First-principles data

* alpha-quartz SiO₂, Mg(Si)-Mg(Si), charge -1, spin 1/2, about C1 symmetry, nucleus: Mg with 4 O at 1.84 to 2.20 Å, part of the defect, 4.64 Å from the atom with the most spin: PBEsol on HSE06 geometries (remark: the isotropic part lacks core polarization) isotropic ²⁵Mg hyperfine coupling a 0.00 MHz, axial ²⁵Mg hyperfine coupling b (A∥ = a + 2b) -0.04 MHz
* antipolar o-phase (Pbca) of ZrO₂ in which C replaces 3.12% of the host anions and charge-balancing vacancies take up 3.12% of the O sublattice, Zr₃₂C₂O₆₀ periodic cell, no epitaxial constraint, relaxed lattice: DFT (r2SCAN) (remark: not checked against measurements) energy relative to the polar Pca21 phase -3.4 meV per formula unit